Simulation summary

Nb4CuC3Sb (No. 156) by r2SCAN -> ρ 7.93 g/cm³, cohesive energy 6.53 eV/atom, total DOS at the Fermi energy 0.679 per eV per atom
Nb2Mn2FeAl (Cmcm) by r2SCAN -> average energy of a set of vacancies 2.55 eV